Simulation summary

Ba2AgIrO6 (Fm-3m)
functional: r²SCAN
Fermi-level DOS projected onto Ag 4d orbitals (per eV per Ag atom): 0.67
Fermi-level DOS projected onto Ba 5d orbitals (per eV per Ba atom): 0.062
Fermi-level DOS projected onto Ir 5d orbitals (per eV per Ir atom): 1.48
Fermi-level DOS projected onto O 2p orbitals (per eV per O atom): 0.52

GaCmTeO6 (P-31c)
functional: r²SCAN shifted to the HSE06 gap
long-wavelength refractive index: 1.90
high-frequency dielectric constant ε∞: 3.62
n at 589 nm: 1.93
long-wavelength refractive-index anisotropy: 0.015
birefringence (λ = 589 nm): 0.015
Vd: 46

Y6SnTe3Se2 (C2/m)
functional: HSE
calculated band gap including spin-orbit coupling: 0.00 eV

Y6TeSe5 (C2/m)
functional: HSE
calculated VBM–CBM gap: 0.00 eV

Rb5GeP3 (Pnma)
functional: r²SCAN+rVV10
distance to the convex hull: 0.0 meV/atom
cohesive energy: 2.58 eV/atom
ρ: 3.39 g/cm³

Ti2Mo2Ni (I4/mmm)
functional: r²SCAN
mean Bader charge on titanium atoms: 1.24 e
mean Bader charge on molybdenum atoms: -0.56 e
mean Bader charge on nickel atoms: -1.36 e

C9H18ClNO2 (P21)
functional: r²SCAN+rVV10 shifted to the HSE06 gap
lowest photon energy with direct absorption coefficient α_dir ≥ 1 μm⁻¹: 6.71 eV
calculated absorption onset energy minus bandgap: 0.05 eV
lowest photon energy with direct absorption coefficient α_dir ≥ 10 μm⁻¹: 6.78 eV
direct-transition absorption coefficient α(589 nm): 0.00 per μm
photovoltaic efficiency limit of a 0.5 μm film from direct optical transitions: 0.0 %

RhAl6 (Cmcm)
functional: r²SCAN
Re(ε) at 633 nm: -9.8
imaginary part of the dielectric function at 633 nm: 39